DFT results

Co-åkermanite (Ca2CoO7Si2) / HSE06 (on a learned potential's structures, which DFT didn't relax again where its forces were small, with any size correction from that potential's own relaxations, and in HSE06's lattice) / migration barrier for interstitial Cu along the easiest path, by HSE06: 1.078 eV
Ca3O12Si3Y2 (Ia-3d) / a search for hops corrected in HSE06 (with a learned potential, which alone relaxed some or all structures) / migration barrier for interstitial Cu along the easiest path, by HSE06: 0.313 eV
MgZrO3 (magnesium zirconate) (R3c) / HSE06 (on a learned potential's structures, which DFT didn't relax again where its forces were small, with any size correction from that potential's own relaxations, and in HSE06's lattice) / migration barrier for interstitial Cu along the easiest path, by HSE06: 1.495 eV
Al2Ge2O7 (C2/c) / a search for hops corrected in HSE06 (with a learned potential, which alone relaxed some or all structures) / migration barrier for interstitial Cu along the easiest path, by HSE06: 0.409 eV
CaAl2O4 (monocalcium aluminate) (P2_1) / a search for hops corrected in HSE06 (with a learned potential, which alone relaxed some or all structures) / migration barrier for interstitial Cu along the easiest path, by HSE06: 1.369 eV
BaN2Zr (P4/nmm) / HSE06 (on a learned potential's structures, which DFT didn't relax again where its forces were small, with any size correction from that potential's own relaxations, and in HSE06's lattice) / migration barrier for interstitial Cu along the easiest path, by HSE06: 1.181 eV
alpha-BiO5PbV, ion: Cu, by: interstitial, directions: 1 / a search for hops corrected in HSE06 (with a learned potential, which alone relaxed some or all structures) / migration barrier for interstitial Cu along the easiest path, by HSE06: 0.43 eV
CoTa2O6 (cobalt tantalate) (P4_2/mnm) / HSE06 (on a learned potential's structures, which DFT didn't relax again where its forces were small, with any size correction from that potential's own relaxations, and in HSE06's lattice) / migration barrier for interstitial Cu along the easiest path, by HSE06: 0.656 eV
GaIn3O6 (R-3) / HSE06 (on a learned potential's structures, which DFT didn't relax again where its forces were small, with any size correction from that potential's own relaxations, and in HSE06's lattice) / migration barrier for interstitial Cu along the easiest path, by HSE06: 0.774 eV
wakefieldite (yttrium orthovanadate) / a search for hops corrected in HSE06 (with a learned potential, which alone relaxed some or all structures) / migration barrier for interstitial Cu along the easiest path, by HSE06: 0.054 eV
Ba3SiO5 (I4/mcm) / a search for hops corrected in HSE06 (with a learned potential, which alone relaxed some or all structures) (remark: here with no correction for the supercell's size) / migration barrier for interstitial Cu along the easiest path, by HSE06: 0.853 eV
pseudobrookite-type aluminum titanate, ion: Cu, by: interstitial, directions: 1 / a search for hops corrected in HSE06 (with a learned potential, which alone relaxed some or all structures) / migration barrier for interstitial Cu along the easiest path, by HSE06: 1.114 eV
Ag2GeO3 (silver metagermanate) (P2_12_12_1) / a search for hops corrected in HSE06 (with a learned potential, which alone relaxed some or all structures) / migration barrier for interstitial Cu along the easiest path, by HSE06: 0.675 eV
cubic perovskite O3PaRb, ion: Cu, by: interstitial, directions: 1 / a search for hops corrected in HSE06 (with a learned potential, which alone relaxed some or all structures) / migration barrier for interstitial Cu along the easiest path, by HSE06: 1.48 eV
Ca2MnO6Zr (P2_1/c), ion: Cu, by: interstitial, directions: 1 / a search for hops corrected in HSE06 (with a learned potential, which alone relaxed some or all structures) / migration barrier for interstitial Cu along the easiest path, by HSE06: 0.83 eV
TaV2O6 (P1) / HSE06 (on a learned potential's structures, which DFT didn't relax again where its forces were small, with any size correction from that potential's own relaxations, and in HSE06's lattice) / migration barrier for interstitial Cu along the easiest path, by HSE06: 1.14 eV
Ba4Mo3O10 (I4/mmm) / a search for hops corrected in HSE06 (with a learned potential, which alone relaxed some or all structures) / migration barrier for interstitial Cu along the easiest path, by HSE06: 0.172 eV
Hf2MoO6 (P-1) / a search for hops corrected in HSE06 (with a learned potential, which alone relaxed some or all structures) / migration barrier for interstitial Cu along the easiest path, by HSE06: 0.492 eV
As2NiO4 (P4_2/mbc) / a search for hops corrected in HSE06 (with a learned potential, which alone relaxed some or all structures) / migration barrier for interstitial Cu along the easiest path, by HSE06: 0.044 eV
α-NiMoO4 (C2/m) / a search for hops corrected in HSE06 (with a learned potential, which alone relaxed some or all structures) / migration barrier for interstitial Cu along the easiest path, by HSE06: 0.505 eV
ClGdO3Ti (C2/m) / a search for hops corrected in HSE06 (with a learned potential, which alone relaxed some or all structures) / migration barrier for interstitial Cu along the easiest path, by HSE06: 0.678 eV
La2W3O12 (lanthanum(III) tungstate) (C2/c) / HSE06 (on a learned potential's structures, which DFT didn't relax again where its forces were small, with any size correction from that potential's own relaxations, and in HSE06's lattice) / migration barrier for interstitial Cu along the easiest path, by HSE06: 1.938 eV
O5SiV2 (P-1), ion: Cu, by: interstitial, directions: 1 / HSE06 (on a learned potential's structures, which DFT didn't relax again where its forces were small, with any size correction from that potential's own relaxations, and in HSE06's lattice) / migration barrier for interstitial Cu along the easiest path, by HSE06: 1.158 eV
wolframite-type indium vanadate, ion: Cu, by: interstitial, directions: 1 / HSE06 (on a learned potential's structures, which DFT didn't relax again where its forces were small, with any size correction from that potential's own relaxations, and in HSE06's lattice) (remark: here with no correction for the supercell's size) / migration barrier for interstitial Cu along the easiest path, by HSE06: 0.496 eV